We ran DFT (r2SCAN) on AsBrHg<sub>3</sub>S<sub>4</sub> in P6<sub>3</sub>mc and found that its electron effective mass is 0.37 m_e.